Computed values

Within r²SCAN, CaMg2WN4 (space group #31) is found to have an elastic constant (C11) of 200 GPa, an elastic constant (C12) of 115 GPa, an elastic constant (C13) of 95.8 GPa, an elastic constant (C22) of 163 GPa, an elastic constant (C23) of 72.0 GPa and an elastic constant (C33) of 147 GPa.
La2Ag2Al (space group #12) was studied in r²SCAN, where its elastic constant (C46) equals 5.8 GPa.
Within r²SCAN, TiTa4W3 (space group #47) is found to have an elastic constant (C44) of 79.0 GPa, an elastic constant (C55) of 72.7 GPa and an elastic constant (C66) of 73.7 GPa.
Mo4InAlC2 (space group P-6m2) was studied in r²SCAN, where its elastic constant (C11) equals 323 GPa, its elastic constant (C12) equals 95.4 GPa, its elastic constant (C13) equals 145 GPa, its elastic constant (C33) equals 337 GPa and its elastic constant (C44) equals 114 GPa.
Within r²SCAN, Ti2Nb4Ga3C3 (space group #15) is found to have an elastic constant (C11) of 310 GPa, an elastic constant (C12) of 123 GPa, an elastic constant (C13) of 110 GPa, an elastic constant (C22) of 309 GPa, an elastic constant (C23) of 112 GPa and an elastic constant (C33) of 287 GPa.
CuZnCoF6 (space group #15) was studied in r²SCAN+U, where its elastic constant (C11) equals 156 GPa, its elastic constant (C12) equals 84.3 GPa, its elastic constant (C13) equals 73.1 GPa, its elastic constant (C22) equals 131 GPa, its elastic constant (C23) equals 68.7 GPa and its elastic constant (C33) equals 100 GPa.
Within r²SCAN+rVV10, Y4SbAs2P (space group #10) is found to have an elastic constant (C46) of 19.8 GPa.
Ba2HfSeS3 (space group #71) was studied in r²SCAN+rVV10, where its elastic constant (C11) equals 127 GPa, its elastic constant (C12) equals 22.0 GPa, its elastic constant (C13) equals 37.2 GPa, its elastic constant (C22) equals 125 GPa, its elastic constant (C23) equals 27.6 GPa and its elastic constant (C33) equals 121 GPa.
Within r²SCAN, PdPtAl2 (space group #4) is found to have an elastic constant (C44) of 78.8 GPa, an elastic constant (C55) of 77.3 GPa, an elastic constant (C66) of 77.6 GPa, an elastic constant (C15) of 0.4 GPa, an elastic constant (C25) of 0.8 GPa and an elastic constant (C35) of 7.1 GPa.
Within r²SCAN, BaIr2GaGe (space group I4mm) is found to have an elastic constant (C11) of 181 GPa, an elastic constant (C12) of 64.4 GPa, an elastic constant (C13) of 45.3 GPa, an elastic constant (C33) of 79.4 GPa, an elastic constant (C44) of 58.8 GPa and an elastic constant (C66) of 72.7 GPa.
Within r²SCAN+rVV10, K2OsCOBr5 (space group #62) is found to have an elastic constant (C11) of 21.9 GPa, an elastic constant (C12) of 13.2 GPa, an elastic constant (C13) of 10.2 GPa, an elastic constant (C22) of 35.3 GPa, an elastic constant (C23) of 14.8 GPa and an elastic constant (C33) of 28.7 GPa.
LaYS2F2 (space group #99) was studied in r²SCAN, where its elastic constant (C11) equals 171 GPa, its elastic constant (C12) equals 70.1 GPa, its elastic constant (C13) equals 77.1 GPa, its elastic constant (C33) equals 157 GPa, its elastic constant (C44) equals 49.3 GPa and its elastic constant (C66) equals 64.0 GPa.
Within r²SCAN, Ca2Mg3Si4 (space group #12) is found to have an elastic constant (C44) of 36.7 GPa, an elastic constant (C55) of 34.0 GPa, an elastic constant (C66) of 28.6 GPa, an elastic constant (C15) of 7.3 GPa, an elastic constant (C25) of 1.7 GPa and an elastic constant (C35) of -9.5 GPa.
Sc4BiSe2 (space group #63) was studied in r²SCAN, where its elastic constant (C44) equals 28.8 GPa, its elastic constant (C55) equals 37.8 GPa and its elastic constant (C66) equals 57.3 GPa.
Cr2FeAl (space group #71) was studied in r²SCAN, where its elastic constant (C44) equals 96.9 GPa, its elastic constant (C55) equals 136 GPa and its elastic constant (C66) equals 136 GPa.
Within r²SCAN+rVV10, SeS2 (space group #1) is found to have an elastic constant (C11) of 11.7 GPa, an elastic constant (C12) of 9.8 GPa, an elastic constant (C13) of 5.9 GPa, an elastic constant (C22) of 20.2 GPa, an elastic constant (C23) of 5.6 GPa and an elastic constant (C33) of 23.0 GPa.
FeNiRhIr (space group Pmm2) was studied in r²SCAN, where its elastic constant (C44) equals 172 GPa, its elastic constant (C55) equals 106 GPa and its elastic constant (C66) equals 176 GPa.
Within r²SCAN+U, Zn2Cr3O8 (space group #2) is found to have an elastic constant (C45) of 1.5 GPa, an elastic constant (C46) of 15.8 GPa and an elastic constant (C56) of -1.1 GPa.
LaAg5F8 (space group #119) was studied in r²SCAN, where its elastic constant (C11) equals 86.2 GPa, its elastic constant (C12) equals 60.7 GPa, its elastic constant (C13) equals 69.6 GPa, its elastic constant (C33) equals 124 GPa, its elastic constant (C44) equals 4.6 GPa and its elastic constant (C66) equals 9.0 GPa.
CuCd2InS4 (space group #121) was studied in r²SCAN, where its elastic constant (C11) equals 80.5 GPa, its elastic constant (C12) equals 57.5 GPa, its elastic constant (C13) equals 58.6 GPa, its elastic constant (C33) equals 85.7 GPa, its elastic constant (C44) equals 30.7 GPa and its elastic constant (C66) equals 31.9 GPa.
Within r²SCAN+rVV10, Nb2SiTe4 (space group #2) is found to have an elastic constant (C24) of 2.2 GPa, an elastic constant (C25) of 1.3 GPa, an elastic constant (C26) of 0.5 GPa, an elastic constant (C34) of 26.8 GPa, an elastic constant (C35) of -1.8 GPa and an elastic constant (C36) of 2.2 GPa.
GdB12 (space group #225) was studied in r²SCAN, where its elastic constant (C11) equals 446 GPa, its elastic constant (C12) equals 109 GPa and its elastic constant (C44) equals 249 GPa.
NiMnTe4 (space group #10) was studied in r²SCAN+rVV10, where its elastic constant (C44) equals 28.6 GPa, its elastic constant (C55) equals 13.6 GPa, its elastic constant (C66) equals 10.5 GPa, its elastic constant (C15) equals 2.7 GPa, its elastic constant (C25) equals -10.3 GPa and its elastic constant (C35) equals 10.6 GPa.
Ta2V3C4 (space group C2/m) was studied in r²SCAN, where its elastic constant (C44) equals 163 GPa, its elastic constant (C55) equals 180 GPa, its elastic constant (C66) equals 142 GPa, its elastic constant (C15) equals -1.0 GPa, its elastic constant (C25) equals -6.1 GPa and its elastic constant (C35) equals 62.1 GPa.